Computed values

Q: What does ωB97M-V/C-PCM//B3LYP-D4 with no outer waters give for the aqueous equilibrium [Al(H2O)6]³⁺ + CO3²⁻ ⇌ [Al(HCO3)(OH)(H2O)4]⁺ + H2O (ligand, in any protonation state: carbonate) (remark: the same calculation in ωB97M-V/SMD missed its lab check)?
A: The log K for binding at 25 °C is 49.1.

Task: estimate the LAK on r2SCAN geometries result for an O atom (bonded to 3 In; 2.82 Å from the defect) at interstitial H (charge -1; as H on metal; nearest metals In at 1.9 Å, In at 2.2 Å, In at 2.5 Å, In at 3.4 Å and In at 3.6 Å) in amorphous In-Ga-Zn oxide (In:Ga:Zn = 10:1:1) (remark: such values missed their lab check; a learned potential made the glass; usually not the lowest form at this charge; includes a lasting rearrangement of the glass).
Answer: NQCC C_Q for ¹⁷O 4.89 MHz

Task: estimate the optB88-vdW//rev-vdW-DF2 result for the reaction TiCl3* → TiCl2* + Cl* on Al-terminated γ-TiAl(110) (remark: the same calculation in rev-vdW-DF2 missed its lab check).
Answer: forward barrier E_a,fwd, referenced to the adsorbed reactant 0.39 eV

Task: estimate the r2SCAN+rVV10 result for a short-circuited W(110)/Hf0.5Zr0.5O2(001)/W(110) capacitor with a polar Pca2_1 film (8 cation planes thick, ordered alloy, bcc W strained to fit the film, abrupt single-domain model, polarization counted from cubic fluorite, with 1/2 F added for each outermost cation at its top interface, polarized toward the top interface, at the interface that the polarization points toward) (remark: not checked against measurements; the film reconstructed here).
Answer: Δz_max of the film's O beyond its outermost cations 1.46 Å